DFT results

- Ba2SiO2S2 [P21/m], As_S (5-fold site), 1/8 substitution: LDA (remark: doubtful: it includes the strain energy of another functional's geometry) ΔE_sub 3.4 eV